Computed values

In experiments on PbI2 (hexagonal, P-3m1), the static permittivity is 21. We ran r²SCAN+rVV10 on PbI2 in Pnma and found that its static εr is 23.4.
We ran r²SCAN+rVV10 on RhCuRb2Cl6 in P-3m1, #164 and found that its static εr is 7.9.
We ran r²SCAN+rVV10 on Al2LiSe3I in Cm, #8 and found that its static εr is 6.9.
We ran r2SCAN meta-GGA on LaGeTaO6 in P312 and found that its static εr is 22.3.
We ran r²SCAN+rVV10 on AuLiSe in Cmme, #67 and found that its static εr is 9.8.
We ran HSE06 hybrid DFT on SrSbO2Br in Cmcm, #63 and found that its static εr is 11.7.
We ran r2SCAN meta-GGA on Sr2ScO6As in Cmc2_1, #36 and found that its static εr is 9.5.
We ran r2SCAN meta-GGA on CrVO4-type InPO4 in Cmcm and found that its static εr is 8.5.
When LiBe2BO3F2 in Ccc2, #37 is calculated with r²SCAN+rVV10, the static εr is 3.2.
When cubic perovskite CsCaBr3 in Pm-3m is calculated with r2SCAN meta-GGA, the static εr is 10.3.
When Hf7O10F8 in P2_1/m, #11 is calculated with HSE06 hybrid DFT, the static εr is 16.4.
We ran DFT (PBEsol) on MgLiF3 in R-3, #148 and found that its static εr is 7.6.
We ran r²SCAN+rVV10 on rhombohedral Zn3B7O13Cl boracite and found that its static εr is 7.8.
We ran r²SCAN+rVV10 on SnBaK2S4 in Cm, #8 and found that its static εr is 9.0.
We ran r²SCAN+D4 on Ti2O7C2 in P-1, #2 and found that its static εr is 23.3.
When WIn6O12 in R-3, #148 is calculated with r2SCAN meta-GGA, the static εr is 35.7.